Calculated properties

## epsilon-iron monosilicide (P213, #198)
DFT (r2SCAN) results
mean Bader basin volume (Fe): 10.8 Å³
mean Bader basin volume (Si): 11.2 Å³

## Sn2Ni2SrO7 (I4/mmm, #139)
r2SCAN+U results
electron mass (in the ab plane): 0.29 m_e
electron mass (along c): 0.39 m_e

## Fe3Ba2HP6O22 (P-1, #2)
r2SCAN+U results
mean Bader charge (Ba): 1.71 e
mean Bader charge (Fe): 2.07 e
mean Bader charge (H): 0.66 e
mean Bader charge (P): 3.89 e
mean Bader charge (O): -1.53 e

## Ag2Cs3F9 (P-3m1, #164)
hybrid DFT (HSE06) results
sizes of the largest moments within atomic spheres (Ag): 0.89 μB
sizes of the largest moments within atomic spheres (F): 0.25 μB

## MgTiSnP3O12 (R3c, #161)
r2SCAN+U shifted to the HSE06 gap results
calculated onset above band gap: 0.49 eV
onset of direct absorption at 10 per μm: 5.96 eV
direct absorption at 589 nm: 0.00 per μm
efficiency of an ideal solar cell 0.5 μm thick by direct absorption: 2.2 %

## AgSr2Ge (P21/m, #11)
DFT (r2SCAN) results
volume: 30.5 Å³ per atom

## CuIrY2 (Fm-3m, #225)
DFT (r2SCAN) results
wavelength (dip in reflectance): 560 nm
reflectance (dip in reflectance): 36 %

## ZrTiAg4 (P4/mmm)
DFT (r2SCAN) results
magnetisation: 0.026 T
spin polarisation at Fermi level: 15 %

## RuSrSi2 (P21/m, #11)
DFT (r2SCAN) results
bulk modulus: 106 GPa

## titanium(IV) fluoride (C2/c, #15)
hybrid DFT (HSE06) results
calculated band gap: 7.25 eV

## C4H3Cl2NS (P21/c)
r2SCAN+rVV10 results
electrons per atom (filled shells, C 2p): 2.6
band centre from the valence band top (filled shells, C 2p): -5.13 eV
electrons per atom (filled shells, H 1s): 0.7
band centre from the valence band top (filled shells, H 1s): -5.94 eV
electrons per atom (filled shells, N 2p): 3.6
band centre from the valence band top (filled shells, N 2p): -3.67 eV

## Al4Pt3IrY2 (P-4m2, #115)
DFT (r2SCAN) results
plasma frequency: 4.30 eV
rms Fermi velocity: 4.31 ×10⁵ m/s
resistivity times mean free path: 13.8 ×10⁻¹⁶ Ω m²
lowest plasma frequency: 3.54 eV
highest plasma frequency: 4.63 eV
resistivity times mean free path along best axis: 11.8 ×10⁻¹⁶ Ω m²